Calculations on W₂Ti₃O₁₂ (space group No. 60) with DFT-r2SCAN yield a ν of the strongest IR band of 609 1/cm, an intensity of the strongest IR band of 10097 km/mol, a summed IR intensity ΣI_IR of 45665 km/mol and a frequency of the highest polar LO mode of 1041 1/cm.
With r²SCAN+rVV10 and r²SCAN, we obtain for HoTlSe₂ (space group No. 166) a ν of the strongest IR band of 127 1/cm, an intensity of the strongest IR band of 644 km/mol, a summed IR intensity ΣI_IR of 985 km/mol and a frequency of the highest polar LO mode of 200 1/cm.
Calculations on SnCaTeO₆ (space group No. 163) with DFT-r2SCAN yield a ν of the strongest IR band of 531 1/cm, an intensity of the strongest IR band of 2370 km/mol, a summed IR intensity ΣI_IR of 5540 km/mol and a frequency of the highest polar LO mode of 719 1/cm.
With DFT-r2SCAN, we obtain for potassium ethanedioate (K₂C₂O₄) (space group No. 55) a ν of the strongest IR band of 1653 1/cm, an intensity of the strongest IR band of 1312 km/mol, a summed IR intensity ΣI_IR of 3074 km/mol and a frequency of the highest polar LO mode of 1724 1/cm.
Calculations on CaSr₂Sb₂ (space group No. 164) with r²SCAN+rVV10 and r²SCAN yield a ν of the strongest IR band of 124 1/cm, an intensity of the strongest IR band of 700 km/mol, a summed IR intensity ΣI_IR of 1156 km/mol and a frequency of the highest polar LO mode of 177 1/cm.
With r²SCAN+rVV10 and r²SCAN, we obtain for BS2 (space group P21/c) a ν of the strongest IR band of 840 1/cm, an intensity of the strongest IR band of 661 km/mol, a summed IR intensity ΣI_IR of 873 km/mol and a frequency of the highest polar LO mode of 1017 1/cm.
Calculations on NaBa2IO6 (space group Fm-3m) with DFT-r2SCAN yield a ν of the strongest IR band of 673 1/cm, an intensity of the strongest IR band of 1893 km/mol, a summed IR intensity ΣI_IR of 4924 km/mol and a frequency of the highest polar LO mode of 734 1/cm.
Calculations on KBS₂O₈ (space group No. 130) with DFT-r2SCAN yield a ν of the strongest IR band of 1017 1/cm, an intensity of the strongest IR band of 2495 km/mol, a summed IR intensity ΣI_IR of 7846 km/mol and a frequency of the highest polar LO mode of 1421 1/cm.